YSi3O in P-3m1
functional: r2SCAN+rVV10
calculated minimum direct band gap: 1.65 eV

TlCuZrSe3 in Cmcm
functional: r2SCAN+rVV10
atomic volume: 23.4 A^3/atom

MgTiCl6 in P-31m
functional: r2SCAN+U+rVV10
E_f: -1.82 eV per atom

TiV9W2Si4 in P-4m2
functional: DFT (r2SCAN)
ρ: 7.67 g/cm³
decomposition energy (negative if stable): 55 meV atom⁻¹
cohesive energy (E_coh): 5.54 eV per atom
density of states at the Fermi energy: 1.14 per eV per atom